DFT (PBE) run on SbTa3 in Pm-3n, no. 223, Ge(Sb), 1 in 8 finished: electronic density of states near the Fermi level (within about 0.4 eV) = 0.518 states/eV per atom
DFT (PBEsol) run on Ti2ReB2 in P4/mbm, F substituting for B, 25% F finished: electronic density of states near the Fermi level (within about 0.4 eV) = 0.308 states/eV per atom
DFT (PBEsol) run on AgH4Li3Pt2 in C2, no. 5 finished: electronic density of states near the Fermi level (within about 0.4 eV) = 0.122 states/eV per atom
DFT (PBE) run on MAX-phase CGeTi2, Al(Ge), 25% Al finished: electronic density of states near the Fermi level (within about 0.4 eV) = 0.409 states/eV per atom
DFT (PBEsol) run on GeSi3C3Sn in P3m1, neutral Si vacancy (next to 3 C), 32-atom cell finished: electronic density of states near the Fermi level (within about 0.4 eV) = 0.097 states/eV per atom
DFT (r2SCAN) run on spinel LiO4Ti2 finished: electronic density of states near the Fermi level (within about 0.4 eV) = 0.327 states/eV per atom
PBE+D3 run on β-LiPb in Pm-3m, no. 221, Va(Pb)^×, 32-atom cell finished: electronic density of states near the Fermi level (within about 0.4 eV) = 0.358 states/eV per atom
LAK run on TiMo in Pm-3m finished: electronic density of states near the Fermi level (within about 0.4 eV) = 1.426 states/eV per atom